First-principles data

formula, method, remark, result
amorphous Sn54Mg26Ga20 oxide, r²SCAN, a learned potential made the glass, low-frequency dielectric constant 13.5
"amorphous silicon-carbon-hydrogen (46 at.% Si, 47 at.% C and 7 at.% H, 2.672 g/cc)", r²SCAN, a learned potential made the glass, low-frequency dielectric constant 11.4
amorphous Ga0.11Sb0.55Te0.16Se0.18, r²SCAN+rVV10, a learned potential made the glass, gravimetric density 5.767 g/cc; Young's modulus of elasticity 29.1 GPa; average number of nearest neighbors per atom 3.00; average nearest-neighbor bond length 2.768 Å; energy of formation -0.0890 eV/atom
amorphous Ga30Zn29Sn24Si17 oxide, r²SCAN+rVV10, a learned potential made the glass, gravimetric density 5.183 g/cc; Young's modulus of elasticity 95.1 GPa; average cation coordination 4.66; average nearest-neighbor bond length 1.925 Å; energy of formation -2.01 eV/atom
amorphous Hf77Zr15Si8 oxide, r²SCAN, a learned potential made the glass, low-frequency dielectric constant 18.6
amorphous Hf0.8Al0.2O1.9, r²SCAN+rVV10, a learned potential made the glass, gravimetric density 8.517 g/cc; Young's modulus of elasticity 156 GPa; average cation coordination 6.11; average nearest-neighbor bond length 2.062 Å; energy of formation -3.63 eV/atom
amorphous In51Sn35Ga14 oxide, r²SCAN+rVV10, a learned potential made the glass, gravimetric density 6.540 g/cc; Young's modulus of elasticity 118 GPa; average cation coordination 5.59; average nearest-neighbor bond length 2.094 Å; energy of formation -1.80 eV/atom
amorphous Zr0.61Ti0.39O2, r²SCAN+rVV10, a learned potential made the glass, gravimetric density 4.986 g/cc; Young's modulus of elasticity 143 GPa; average cation coordination 6.31; average nearest-neighbor bond length 2.070 Å; energy of formation -3.53 eV/atom
amorphous Co0.75Sc0.05B0.2, r²SCAN, a learned potential made the glass, gravimetric density 7.872 g/cc; average number of nearest neighbors per atom 12.1; average nearest-neighbor bond length 2.434 Å; energy of formation -0.0150 eV/atom
amorphous Al56Si44 oxynitride with 10% N, HSE06, a learned potential made the glass, calculated band gap (tail states included) 4.70 eV
"amorphous silicon magnesium lanthanum oxynitride (Mg/(Si+Mg+La) = 0.24, La/(Si+Mg+La) = 0.05, N/(N+O) = 0.53)", r²SCAN, a learned potential made the glass, low-frequency dielectric constant 8.89
amorphous Nb0.57Ti0.28Ta0.15O2.36, r²SCAN+rVV10, a learned potential made the glass, gravimetric density 4.859 g/cc; Young's modulus of elasticity 85.7 GPa; average cation coordination 5.62; average nearest-neighbor bond length 1.955 Å; energy of formation -2.98 eV/atom
amorphous As0.23Sb0.19Se0.58, r²SCAN+rVV10, a learned potential made the glass, gravimetric density 4.819 g/cc; Young's modulus of elasticity 17.0 GPa; average number of nearest neighbors per atom 2.50; average nearest-neighbor bond length 2.536 Å; energy of formation -0.105 eV/atom
amorphous Si60Ge34Ba6 oxide, r²SCAN with HSE06's shift, a learned potential made the glass, calculated optical gap E_opt from Tauc extrapolation 5.82 eV; n (λ = 633 nm) 1.545
amorphous Ta0.73Y0.27O2.23, r²SCAN, a learned potential made the glass, low-frequency dielectric constant 17.8
amorphous As0.23Te0.5Se0.269, r²SCAN+D3, a learned potential made the glass, ΔE_f 0.0644 eV/atom